{"formula": "a-InGaZnO4 at a low density of 5.53 g/cm³", "case": "O atom (of a hydroxyl; neighbours In at 2.10 Å (which has 5 O), In at 2.10 Å (6 O); H at 0.990 Å; 0.99 Å from the defect) at interstitial H (charge +1; as a hydroxyl; nearest metals Ga at 2.5 Å, In at 2.7 Å, In at 2.7 Å, In at 2.8 Å and Zn at 3.1 Å)", "xc": "DFT-r2SCAN", "remark": "such values missed their lab check; a learned potential made the glass; the sign means little, as η is near 1", "¹⁷O QCC (C_Q) [MHz]": 6.15, "EFG asymmetry parameter η": 0.82}